First-principles data

Sc2InAuO6 (P-1); LDA (remark: doubtful: it includes the strain energy of another functional's geometry); enthalpy of mixing ΔH_mix from the P-1 end members Sc3AuO6 and In3AuO6 3.385 meV/atom